Simulation summary

With r2SCAN+DMFT at 600 K with no U on the anions, we obtain for Sr7Ru3O13 in Pbam, No. 55 a weight of the conductivity under 0.5 eV by DMFT, as a share of the bands' of 74 %, a daylight transmittance of a 10 nm film by DMFT of 77 %, a solar absorptance of a metal's flat surface by DMFT of 73 %, an absorption coefficient at 633 nm by DMFT of 6.1 per μm, a reflectance at 633 nm by DMFT of 14 % and a paramagnet's gap in DMFT's optics of 0.0 eV. With r2SCAN+DMFT at 600 K with no U on the anions, we obtain for Sr3Ti3O8 in Pmma, No. 51 a weight of the conductivity under 0.5 eV by DMFT, as a share of the bands' of 57 %, a daylight transmittance of a 10 nm film by DMFT of 83 %, a solar absorptance of a metal's flat surface by DMFT of 83 %, an absorption coefficient at 633 nm by DMFT of 10.7 per μm, a reflectance at 633 nm by DMFT of 12 % and a paramagnet's gap in DMFT's optics of 0.0 eV.